First-principles data

an N DB with two Si back bonds near the Si3N4/(001) Si interface (0.1 Å into the amorphous Si3N4 from interface 2, Fermi level at the VBM of Si, against H2 molecules) was studied in hybrid DFT (HSE06) (remark: one site in one model; not checked against measurements), where its formation energy of the defect in charge state +1 relative to the same site passivated by hydrogen equals 3.35 eV, its formation energy of the defect in charge state 0 relative to the same site passivated by hydrogen equals 2.47 eV and its formation energy of the defect in charge state -1 relative to the same site passivated by hydrogen equals 2.53 eV.